Calculated properties

[LAK] B2 ScCd, at the r2SCAN equilibrium geometry: product of bulk resistivity and electron mean free path, ρ₀λ, for constant mean free path = 11.9 ×10⁻¹⁶ Ω m²
[r2SCAN] Ca2AgSi3 in Fmmm, structure optimized with r2SCAN, axes chosen so that c > b > a: a-axis ρ₀λ figure of merit in the constant-mean-free-path approximation = 46.7 ×10⁻¹⁶ Ω m², ρ₀λ product along b (constant mean free path approximation) = 103 ×10⁻¹⁶ Ω m², ρ₀λ product along c (constant mean free path approximation) = 72.4 ×10⁻¹⁶ Ω m², ρ0λ from the directionally averaged conductivity in the constant-mean-free-path approximation = 66.8 ×10⁻¹⁶ Ω m²